DFT results

| compound | space group | case | theory | remark | result |
|---|---|---|---|---|---|
| w-aluminum nitride | - | defect pair of Mg on the Al site and O on the N site, charge +1, spin 1/2, about Cs symmetry, nucleus: N with 4 Al at 1.89 to 1.90 Å, 2.92 Å from the atom with the most spin, mean of 2 alike | DFT-HSE06 | - | isotropic ¹⁴N hfcc 2.25 MHz; ¹⁴N anisotropic hyperfine constant b (A∥ = a + 2b) 3.32 MHz; e²Qq/h (¹⁴N) 0.44 MHz; η 0.13; integrated spin magnetization in the atom's Voronoi volume 0.059 electrons; N_s↑ − N_s↓ in the atom's PAW sphere 0.002 electrons |
| wurtzite GaN | P63mc | B on Ga's site next to F on N's site, charge +1, spin 1/2, about C1 symmetry, nucleus: N with 4 Ga at 1.94 to 1.96 Å, 1.96 Å from the atom with the most spin | PBEsol on HSE06 geometries | this charge is never the stable one | isotropic ¹⁴N hfcc 22.9 MHz; ¹⁴N anisotropic hyperfine constant b (A∥ = a + 2b) 2.03 MHz; e²Qq/h (¹⁴N) 0.31 MHz; integrated spin magnetization in the atom's Voronoi volume 0.048 electrons |